Simulation summary

| crystal | space group | case | theory | remark | result |
|---|---|---|---|---|---|
| aluminum nitride | P6_3mc, no. 186 | periodically ordered alloy containing 1 Y_Al per 2 Al lattice sites, B4 parent lattice, cell formula AlYN2, cell symmetry P3m1, total charge 0, complete (0001) planes of Y, [0001] tensile test under uniaxial stress conditions | DFT (PBEsol) | not checked against measurements; earlier instabilities weren't tested | ideal tensile strength (first peak of the true stress) 25.6 GPa; engineering tensile strain at the peak stress 18.9 %; change in the ideal tensile strength from the pure host's -37.7 % |
| iridium | Fm-3m, no. 225 | under uniaxial tension along [100], all other stress components relaxed | RPBE | the same calculation in r2SCAN missed its lab check; in r2SCAN an instability sets in before the peak | ideal tensile strength (first peak of the true stress) 45.2 GPa |
| GaAs | F-43m | ordered alloy with Zn on 1 of 8 Ga sites, neutral Ga7ZnAs8 cell of symmetry F-43m, in tension along [111], other stresses relaxed | DFT (r2SCAN) | not checked against measurements; earlier instabilities weren't tested | ideal tensile strength (first peak of the true stress) 13.3 GPa; engineering tensile strain at the peak stress 16.5 %; change in the ideal tensile strength from the pure host's 1.6 % |
| Rh | Fm-3m | under a constant hydrostatic tension of 2 GPa, in tension along [111], other stresses relaxed, stress and strain counted from the hydrostatic state | RPBE | not checked against measurements; in r2SCAN an instability sets in before the peak | ideal tensile strength (first peak of the true stress) 32.6 GPa; engineering tensile strain at the peak stress 20 % |
| GaN | P63mc | ordered alloy with Si on 1 of 8 N sites, wurtzite structure, neutral Ga8N7Si cell of symmetry P3m1, in tension along [0001], other stresses relaxed | HSE06 on r2SCAN geometries | not checked against measurements; earlier instabilities weren't tested | ideal tensile strength (estimated at r2SCAN's peak strain) 22.4 GPa |
| Si substituting for Mo at the Σ5 (310)[001] symmetric tilt grain boundary in bcc Mo | - | GB coverage: 1 Si/(0.31 nm²), loading: tension along the GB normal, T: 0 K, lateral lattice: fixed, bicrystal: 52 sites, min. width: 5.2 Å, GB spacing: 13 Å | DFT (r2SCAN) | not checked against measurements; usually a few % past an instability | ideal tensile strength (the highest normal stress) 29.6 GPa |
| germanium | Fd-3m, no. 227 | uniaxial tension along [100] superimposed on a constant hydrostatic pressure of 4 GPa, other stress components relaxed, stress and strain relative to the hydrostatic state | DFT (PBEsol) | not checked against measurements | ideal tensile strength (first peak of the true stress) 17.1 GPa; engineering tensile strain at the peak stress 22.5 % |
| InP | F-43m | under a constant hydrostatic tension of 2 GPa, in tension along [111], other stresses relaxed, stress and strain counted from the hydrostatic state | DFT (r2SCAN) | not checked against measurements | ideal tensile strength (first peak of the true stress) 10.1 GPa; engineering tensile strain at the peak stress 15 % |
| silicon | Fd-3m, no. 227 | uniaxial tension along [111] superimposed on a constant hydrostatic tensile stress of 2 GPa, other stress components relaxed, stress and strain relative to the hydrostatic state | DFT (r2SCAN) | not checked against measurements | ideal tensile strength (first peak of the true stress) 19.1 GPa; engineering tensile strain at the peak stress 17.5 % |
| ruthenium aluminide | Pm-3m, no. 221 | under uniaxial tension along [100], all other stress components relaxed | DFT (r2SCAN) | this method missed its lab check | ideal tensile strength (first peak of the true stress) 26.5 GPa; ratio of the ideal strength to the Young's modulus 0.109 |